First-principles data

When unstrained Ni0.3333TiS2 (alloy) is measured, the band gap is 0 eV (a metal, no gap). When NiTi3S6 [R-3] (under uniaxial strain of +3% in the [1-100] direction, other dimensions fixed) is calculated with DFT-r2SCAN, the calculated band gap is 0.00 eV.
We ran DFT-HSE06 on CdMg5Se6 [P3m1] and found that its calculated band gap is 2.72 eV.